- tetragonal CaSc3CO3 (P4/mmm, no. 123): r2SCAN volume 12 Å³/atom
- magnesium zeolitic imidazolate framework with the CN group in the 2-position and nitrogen in the 4,5-positions: the DFT code (rVV10) density 0.761 g/cm³, largest sphere that fits 9.95 Å
- tetragonal PdPtZn2 (P4/mmm, no. 123): PBEsol density 12.98 g/cm³, states at Fermi level 0.22 per eV per atom
- MoS2 with 10^20.51 niobium dopant atoms per cubic centimetre, synthesized at 1100 °C with the anion share set to 0.8: r2SCAN (remark: an upper limit) log10 of the compensating charge per cm³ 12